Simulation summary

| Crystal | Case | Method | Remark | log10 of the net rate per site in s⁻¹ at 150 °C, ignoring competing reactions | log10 of the net rate per site in s⁻¹ at 250 °C, ignoring competing reactions | log10 of the net rate per site in s⁻¹ at 350 °C, ignoring competing reactions | log10 of the net rate per site in s⁻¹ at 450 °C, ignoring competing reactions |
|---|---|---|---|---|---|---|---|
| methylated amorphous SiO2 with 2.8 Si-CH3/nm² and 1.4 OH/nm² (model of SiOCH) | reaction C3H9Si* + H2 → C3H10Si + H* at a full inhibitor layer of hexamethyldisilazane (bound by SiMe3(NHSiMe3) + H* → SiC3H9* + SiC3H11N; 0.7 per nm²), supercell area 1.45 nm², p_gas = 10 Pa | transition-state theory on optB88-vdW//r2SCAN+rVV10 | r2SCAN+rVV10 missed its lab check on layers' densities and losses; one patch of a glass that a learned potential made; the slab may have a lower form | -27.9 | -22.1 | -18.1 | -15.2 |